First-principles data

According to r²SCAN+rVV10, HfBr<sub>4</sub> on Ru(0001) bearing a (2×2) quarter layer of O at hcp sites (molecularly adsorbed at 0.99 per nm²) (remark: partly dissociated, with a bond stretched by over 18%; a bond of the surface opens) has a Q<sub>Bader</sub>(adsorbate), net of 0.23 e and a Φ(with adsorbate) − Φ(without adsorbate) of 0.05 eV. According to rev-vdW-DF2, Al(acac) adsorbed on Mo(111) (acac: acetylacetonate) has an adsorbate net charge from Bader charge analysis of -0.66 e, an adsorption-induced work function shift Δφ for a surface area of 1.2 nm² per adsorbate of -0.32 eV and a top harmonic vibrational frequency of the adsorbed species of 3027 cm-1.